{"formula": "gaseous SnH2I", "case": "name: dihydridoiodotin", "xc": "ωB97X-D3(BJ)", "central atom–ligand distance d(Sn–H) [angstrom]": 1.715, "R_Sn–I [angstrom]": 2.646, "bond angle ∠(H–Sn–H) [degrees]": 110, "∠H–Sn–I [degrees]": 107}
{"formula": "CHC adsorbed on the Mo(110) surface precovered with 10.7 × 10^14 O atoms/cm²", "case": "1.12 nm² cell", "xc": "rev-vdW-DF2", "remark": "the layer has a lower arrangement that the search missed", "Bader charge on the adsorbate (net) [e]": -0.98, "adsorbate-induced work function change [eV]": 0.03, "top harmonic vibrational frequency of the adsorbed species [1/cm]": 3107}
{"formula": "hydrogenated amorphous SiC with 42 atomic percent hydrogen (simulated as Si40C44H60)", "case": "reaction Si-H + HCl → Si-Cl + H2 of one molecule with one Si-H bond, at one 1.48 Å bond picked as typical, with the attacked Si bonded to H at 1.48, C at 1.92, C at 1.93 and C at 2.03 Å, and the leaving H to 1 Si", "xc": "r2SCAN+rVV10", "remark": "this method missed its lab check on reaction energies; the glass is a bond-switching model", "overall reaction energy from the separated molecule and glass to the reacted glass and gaseous by-product (negative if exothermic) [eV]": -0.14}
{"formula": "4H-silicon carbide", "case": "iridium incorporated on the silicon sublattice (Ir_Si), 4H polytype, hexagonal (h) Si site, charge +1, no free-carrier scattering, averaged over directions", "xc": "HSE06 (partly with r2SCAN force constants) + T-matrix and Boltzmann transport", "remark": "the same calculation in r2SCAN missed its lab check on dopants that give free carriers; the defect's scattering is probably a little low; rough, as it's largely extrapolated to long waves; from a small supercell, whose images affect the defect strongly", "lattice thermal conductivity at 300 K for a defect concentration of 1 × 10²¹ cm⁻³ [W m-1 K-1]": 39.8}
{"formula": "gas-phase dissociation Mo(MeCp)(CO)2⁻ → Mo(CO)2⁻ + MeCp", "xc": "ωB97M-V//ωB97X-D3(BJ)", "remark": "not checked against measurements", "dissociation energy D_0 [eV]": 4.79}
{"formula": "monoclinic IGZO", "sg": "P2/m", "case": "vacancy-hydrogen pair (V_In–H_i), with its cations ordered, in its lowest form at each charge", "xc": "HSE06", "remark": "not checked against measurements", "(-1/-2) level relative to the valence band maximum [eV]": 1.27, "pressure derivative of the (-1/-2) level position above the valence-band maximum [meV/GPa]": -7, "pressure coefficient of the (-1/-2) transition level relative to the conduction band, as depth below the CBM [meV/GPa]": 30}
{"formula": "polar orthorhombic (Pca21) HfO2 with In on 12.5% of the cation sites and Nb on 12.5% of the cation sites", "case": "stress-free, one quasi-random Hf24In4Nb4O64 cell, uniform polarization reversal with oxygen crossing the cation planes, through Pbcm", "xc": "r²SCAN", "remark": "not checked against measurements", "ferroelectric switching energy barrier [meV per formula unit]": 158.7, "energy offset of the reversed-polarization state from the starting state, without dopant migration [meV per formula unit]": 3.1, "spontaneous polarization Ps (half the switched charge along c) [μC cm⁻²]": 70.2}
{"formula": "process e⁻ + RhCl(OH) → RhCl⁻ + OH (DEA, gas phase)", "xc": "PBE0-D3(BJ)//ωB97X-D3(BJ)", "remark": "not checked against measurements", "thermochemical threshold Eth(0 K) [eV]": 1.48}
{"formula": "amorphous In-Ga-Zn-O (In:Ga:Zn = 10:1:1)", "case": "In atom (bonded to 6 O at 2.11 to 2.31 Å), defect-free, quenched sample 1", "xc": "LAK on r2SCAN geometries", "remark": "such values missed their lab check, which had only other elements; a learned potential made the glass; the sign means little, as η is near 1", "¹¹⁵In C_Q [MHz]": -120}
{"formula": "aqueous conversion of [MoO2(O2)(H2O)2] (roughly trigonal prismatic, singlet, ligand bound by 2 O) to [MoO(O2)(OH)2(H2O)2] (pentagonal bipyramidal, singlet, ligand bound by 2 O)", "case": "balanced by liquid water; ligand, in any protonation state: peroxide", "xc": "r2SCAN-D4/SMD//B3LYP-D4 with no outer waters", "remark": "not checked against measurements", "standard-state Gibbs free energy change (25 °C) [kJ mol⁻¹]": 9.9}
{"formula": "splitting of a free GaHBr2 molecule into neutral GaHBr and Br fragments", "xc": "r2SCAN-D4//ωB97X-D3(BJ)", "remark": "not checked against measurements", "0 K bond dissociation energy [eV]": 3.71}
{"formula": "gas-phase addition TS for MoO2Cl2 + NH3 → Mo(NH2O)(OH)Cl2", "case": "triplet path", "xc": "ωB97X-D3(BJ)", "d(H–N) of the breaking bond [angstrom]": 1.04, "Mayer bond order of the breaking H–N bond": 0.90, "length of the forming H–O bond [angstrom]": 1.71, "forming-bond H-O Mayer BO": 0.11, "length of the forming N–O bond [angstrom]": 1.64, "forming-bond N-O Mayer BO": 0.66}
{"formula": "Σ5 (201) twin boundary in B20 CoSi", "xc": "r²SCAN", "remark": "not checked against measurements", "GB energy [J m-2]": 1.399, "area-normalized excess volume [angstrom]": 0.32}
{"formula": "fifth transition state in the aqueous cleavage of the Si-N bond of Si(NH2)2F-NHSiH3 (a cluster model of silicon nitride) by water", "case": "2 further explicit waters, in pure water, associative path; at this point: Si-N breaks", "xc": "ωB97M-V/SMD//B3LYP-D4", "WBI of the Si–N bond to the leaving group": 0.17, "central Si atomic charge (IAO) [e]": 1.82, "IAO atomic charge on the departing N atom [e]": -0.98}
{"formula": "otherwise Cl-covered Si(001)-2×1", "case": "reaction Br* + H* → HBr(g) (recombinative desorption) at the two atoms of one dimer (Si-Br and Si-H), 2.36 nm² cell", "xc": "HSE06-D3(BJ)//r2SCAN+rVV10", "remark": "not checked against measurements", "energy of reaction including desorption of the gaseous product [eV]": 3.11, "reaction energy (to the adsorbed products, before desorption) [eV]": 2.39, "gaseous product desorption energy [eV]": 0.72}
{"formula": "gas-phase dissociative electron attachment e⁻ + Al(CH2Ph)Cl2 → AlCl2⁻ + CH2Ph", "xc": "ωB97M-V//ωB97X-D3(BJ)", "remark": "not checked against measurements", "thermochemical threshold Eth(0 K) [eV]": 0.67}